Hf3Zr2 [Cmcm]; r2SCAN; absorption cross section per unit volume of a small sphere in water from 400 to 700 nm: 11 μm²/μm³; absorption cross section per unit volume of a small sphere in water from 700 to 1350 nm: 4.0 μm²/μm³
Ca2Pt3AlSi4 [P-4m2, #115]; r2SCAN; stiffness coefficient c11: 184 GPa; stiffness coefficient c12: 71.1 GPa; stiffness coefficient c13: 110 GPa; stiffness coefficient c33: 205 GPa; stiffness coefficient c44: 49.6 GPa; stiffness coefficient c66: 32.8 GPa
Sc2MgCu [P4/mmm, #123]; r2SCAN; product of resistivity and electron mean free path along the least favourable axis: 15.4 ×10⁻¹⁶ Ω m²
CsMgRuCl6 [P312, #149]; r²SCAN+rVV10; zz component of the Cs electric-field-gradient tensor in its principal axis system: -8.91 ×10²¹ V/m²; (Vxx − Vyy)/Vzz at the Cs site: 0.01; magnitude of the Cs quadrupole coupling constant: 0.739 MHz; highest Cs NQR frequency: 0.158 MHz; zz component of the Mg electric-field-gradient tensor in its principal axis system: 0.23 ×10²¹ V/m²; (Vxx − Vyy)/Vzz at the Mg site: 0.49